First-principles data

Calculations on Na2Mn3O7 [P-1, No. 2] with r2SCAN+rVV10 yield a density of 4.04 g/cm³, an energy above competing phases of -49 meV/atom and a cohesive energy of 4.82 eV/atom. Calculations on Li3Ni2Mn3O8 [R-3m, No. 166] with r2SCAN+rVV10 yield a density of 5.01 g/cm³, an energy above competing phases of 78 meV/atom and a cohesive energy of 4.90 eV/atom. Calculations on FeSn2F7 [Cmcm, No. 63] with r2SCAN+U+rVV10 yield a density of 4.19 g/cm³ and an energy above competing phases of 113 meV/atom. Calculations on RbNa4Br5 [I-4, No. 82] with r2SCAN+rVV10 yield a density of 2.57 g/cm³ and a cohesive energy of 2.97 eV/atom. Calculations on EuRh2Be2 [I4/mmm, No. 139] with PBE yield a density of 8.06 g/cm³, an energy above competing phases of 117 meV/atom, a cohesive energy of 4.57 eV/atom and a states at Fermi level of 1.19 per eV per atom. When MnUO4 (Imma) is measured, the density is 7.38 g/cm³ (directly measured, about 2% below X-ray density). Calculations on MnUO4 (manganese uranate) [Cmmm, No. 65] with PBE+U yield a density of 7.24 g/cm³. With r2SCAN+D4, we obtain for PF3 [P63mc] a density of 2.13 g/cm³ and an energy above competing phases of 41 meV/atom. Calculations on Mn3Fe [P63/mmc] (no spin) with PBE yield a density of 8.68 g/cm³, a cohesive energy of 4.11 eV/atom and a states at Fermi level of 1.27 per eV per atom.